compound & symmetry & system & theory & remark & result \\
\hline
Ti$_2$PN & Pbam, No. 55 & - & r2SCAN+rVV10 & - & density 4.63 g/cm³; energy above competing phases 149 meV/atom; cohesive energy 6.07 eV/atom; states at Fermi level 0.51 per eV per atom \\
barium cobalt nitride BaCo$_4$N$_2$ & P$\bar{1}$, No. 2 & - & r2SCAN & the magnetic order is undecided & largest atomic moment 1.99 μB; magnetisation 0.82 T; size of the spin polarisation at Fermi level 46 %; lead of parallel spins over the best other order 0.0 meV per magnetic atom \\
copper gold selenide CuAuSe & C222, No. 21 & - & r2SCAN+rVV10 & - & energy of formation -0.06 eV/atom \\
vanadium zinc carbide V$_3$Zn$_3$C & Fd$\bar{3}$m, No. 227 & (100) slab & PBEsol & - & work function 3.67 eV \\
LaBi3O6 & Ia-3 & - & r2SCAN+rVV10 & - & density 8.28 g/cm³; energy above competing phases 108 meV/atom; cohesive energy 4.77 eV/atom \\
intermetallic Pd$_2$PtCuHg$_2$ & P4mm, No. 99 & - & the RPA on the bulk modulus (on r2SCAN's orbitals) & - & bulk modulus by the RPA 171 GPa \\
Sc$_2$MgGeP$_4$ & Pc, No. 7 & - & r2SCAN+rVV10 & - & density 3.18 g/cm³; energy above competing phases 73 meV/atom; cohesive energy 4.54 eV/atom; states at Fermi level 0.08 per eV per atom \\
BaGdO & P21/c & - & r2SCAN & - & calculated band gap 0.00 eV \\
lanthanum aluminum carbide LaAl$_3$C$_3$ & P6$_3$/mmc, No. 194 & - & r2SCAN & - & calculated band gap 0.00 eV \\
Ca3V2O7 & Cmc21 & double counting: following, bands: r2scan, kelvin: 600 & r2SCAN+DMFT at 600 K & - & magnetic ions' share of the states at the poorer edge of that gap 0.00 % \\
intermetallic Mn$_5$Pd$_4$Sn$_3$ & I4/mmm, No. 139 & - & r2SCAN & - & energy of formation -0.37 eV/atom \\
cubic cobalt diselenide & - & j: 0.64, double counting: fixed, bands: r2scan, kelvin: 600 & r2SCAN+DMFT at 600 K with J = 0.64 eV and a fixed double counting & - & magnetic ions' share of the states at the poorer edge of the gap by DMFT, taken as 0 if there is no gap or a wide band sets it 0.00 % \\